Within r²SCAN, a Sn4GeSbI(001) slab (space group F222, no. 22) is found to have a surface energy γ of 0.34 J/m².
Within r²SCAN, the (001) surface of Ga2Nb4O13 (space group C2/m) is found to have a surface energy γ of 0.75 J/m².
The (010) surface of MgTe2 (space group Pnnm) was studied in r²SCAN, where its surface energy γ equals 0.33 J/m².
The (107) surface of YGe2 (space group I41/amd) was studied in GGA-PBEsol, where its surface energy γ equals 0.70 J/m².
Within r²SCAN, a (111)-oriented surface of TiFeIrAl intermetallic (space group F-43m, no. 216) (without spin polarization) (remark: may be polar) is found to have a surface energy γ of 3.23 J/m².
Within r²SCAN, a Cs12Li5AuTa6O24(001) slab (space group Cm, no. 8) is found to have a surface energy γ of 0.27 J/m².
a GaGeSiP(11-26) slab (space group R3m, no. 160) was studied in r²SCAN, where its surface energy γ equals 1.10 J/m².
Within r²SCAN+U, an Ag2BiNi2V3O12(110) slab (space group I4_1/acd, no. 142) is found to have a surface energy γ of 0.81 J/m².
a NaLiCa4Sb2O2(111) slab (space group P-4m2, no. 115) was studied in r²SCAN+rVV10, where its surface energy γ equals 0.84 J/m².
Within r²SCAN, the (001) surface of WRh (space group P4/mmm) is found to have a surface energy γ of 3.21 J/m².
A (331)-oriented surface of BiNi2O4 (bismuth nickel oxide) (space group Fd-3m, no. 227) was studied in r²SCAN, where its surface energy γ equals 0.75 J/m².
A (210)-oriented surface of CaMnSb3 (calcium manganese antimonide) (space group Pbcm, no. 57) was studied in r²SCAN, where its surface energy γ equals 0.55 J/m².
a monoclinic barium bismuthate(11-2) slab (space group C2/m, no. 12) was studied in r²SCAN, where its surface energy γ equals 0.63 J/m².
Within r²SCAN, a (110)-oriented surface of copper gallium sulfide (CuGaS2) (space group Pca2_1, no. 29) is found to have a surface energy γ of 0.53 J/m².
a Zn2Sn2AsP3(001) slab (space group C2, no. 5) was studied in r²SCAN, where its surface energy γ equals 0.76 J/m².
a Bi3S4Cl(100) slab (space group C2/m, no. 12) was studied in r²SCAN, where its surface energy γ equals 0.08 J/m².
Within GGA-PBEsol, an Y4BS3(001) slab (space group I4/mmm, no. 139) is found to have a surface energy γ of 0.88 J/m².
Within r²SCAN, the (201) surface of Y4C5 (space group Pbam) is found to have a surface energy γ of 1.04 J/m².
A (010)-oriented surface of K5CuO4 (potassium copper oxide) (space group P2_1/c, no. 14) was studied in r²SCAN+U, where its surface energy γ equals 0.42 J/m².
Within r²SCAN+rVV10, the (100) surface of TlTe3 (space group Im-3m) is found to have a surface energy γ of 0.18 J/m².
The (100) surface of Ba2CrOsO6 (space group Fm-3m) was studied in r²SCAN, where its surface energy γ equals 1.41 J/m².
Within r²SCAN, a (113)-oriented surface of LuMgAu2Sn2 intermetallic (space group P-4m2, no. 115) is found to have a surface energy γ of 1.15 J/m².
A (210)-oriented surface of HfTi2Mo intermetallic (space group F-43m, no. 216) was studied in GGA-PBEsol, where its surface energy γ equals 2.04 J/m².
Within r²SCAN+D4, a (100)-oriented surface of antimony telluroiodide (SbTeI) (space group C2/m, no. 12) is found to have a surface energy γ of 0.23 J/m².